Computed values

Within HSE06 on r2SCAN geometries, an In atom (bonded to 6 O; 2.75 Å from the defect) (the higher in coupling of 2 such) at interstitial H (charge -1; as a hydroxyl; nearest metals In at 2.4 Å, In at 2.7 Å, In at 2.7 Å, In at 2.8 Å and Zn at 2.8 Å) in a-InZnO (In:Zn = 2:1) (remark: such values missed their lab check, which had only other elements; a learned potential made the glass; the structure isn't a minimum in HSE06; it may ionize in a larger cell; metals trap two of the electrons, and in HSE06 such forms are almost never as stable as charge +1) is found to have a ¹¹⁵In NMR quadrupolar coupling parameter C_Q of -173 MHz.